{"formula": "hydroxylated α-cristobalite SiO2(101) (single silanols, 4.9 OH/nm²)", "case": "band of the O-H stretch of hydrogen-bonded OH bonded to Si (the higher in wavenumber of 2 such; one mode per cell) at the reacting site after the step O-H* + Mo(NMe2)4 → O-Mo(NMe2)3* + HNMe2, 1.6 nm² per periodic cell", "xc": "r2SCAN+rVV10", "remark": "such values missed their lab check in r2SCAN+rVV10; the product may have lower forms", "vibrational frequency in the harmonic approximation [cm^-1]": 3544, "harmonic wavenumber ν̃ of the deuterated analogue (D instead of H) [cm^-1]": 2583}
{"formula": "monoclinic hafnia", "sg": "P21/c, #14", "case": "yttrium–copper complex (Y(Hf)–Cu(i)), charge +1, spin 1/2, about C1 symmetry, nucleus: Cu with 4 O at 1.90 to 1.92 Å and 2 Hf at 2.55 Å, part of the defect and with the most spin", "xc": "r2SCAN on HSE06 geometries", "remark": "transition-metal guests' couplings missed their lab check; the orbital term is left out, and may be large", "axial hyperfine parameter b of copper-63 (A∥ = a_iso + 2b) [MHz]": -224}
{"formula": "(100)-oriented TiN with 8.4 × 10¹⁴ hydrogen atoms/cm² added to its bare surface", "case": "recoil ejection of NH3 from the surface, T = 0 K, supercell area 0.71 nm², outward normal recoil of the whole NH3 species, with its N atom 0.65 Å deeper than the topmost atom and 1 N–Ti bond to the surface", "xc": "r2SCAN molecular dynamics", "remark": "not checked against measurements", "estimated outward translational kinetic energy of emitted NH3 far from the surface, given a recoil of 1.574 eV [eV]": 0.10, "estimated outward translational kinetic energy of emitted NH3 far from the surface, given a recoil of 2.411 eV [eV]": 0.89}
{"formula": "acetic acid adsorbed on GaN(10-10), with one F on each top Ga and one H on each top N", "case": "coverage 1.01 × 10¹⁴ cm⁻², molecular state", "xc": "RPBE-D3//r2SCAN+rVV10", "remark": "not checked against measurements", "E_ads (negative for stable adsorption) [eV]": -0.78}
{"formula": "Sc in place of one Ir atom in the top plane of the Ir(100) surface", "xc": "r2SCAN+rVV10 on rescaled rev-vdW-DF2 geometries", "remark": "the same calculation in rev-vdW-DF2 missed its lab check on pure metals; the real surface reconstructs, unlike this one", "substitution energy of Sc for Ir relative to bulk Sc and bulk Ir [eV]": -3.21, "energy of segregation from the corresponding site 3.8 Å deep to this site (negative if favorable) [eV]": -1.13}
{"formula": "2H-tungsten diselenide", "sg": "P63/mmc, #194", "case": "nitrogen–vacancy complex (N(Se)–Vac(Se)), 2H polytype, at the measured lattice, charge -1, C1 symmetry, local vibrational mode: the 2nd highest of 4", "xc": "RPBE", "remark": "the ground state's spin is unsure", "vibrational frequency in the harmonic approximation [cm^-1]": 564}
{"formula": "a single Al adatom at a close-packed step of Nb(110)", "xc": "RPBE", "remark": "the slab's magnetism may be an artefact", "adatom energy at the step bottom relative to the terrace [eV]": -0.974}
{"formula": "Mo(110) (clean surface)", "case": "C atom (bonded to 3 H and C; C-C 1.51 Å) of intact adsorbed Ru(EtCp)2, 0.89 nm⁻² coverage", "xc": "PBEsol ΔSCF on r2SCAN+rVV10 geometries", "remark": "not checked against measurements; partly dissociated, with a bond stretched by over 18%", "core-level C 1s binding-energy shift (relative to C bonded to 3 H and C in gaseous Ru(EtCp)2, after adding the adsorbate-free surface's work function) [eV]": -0.77}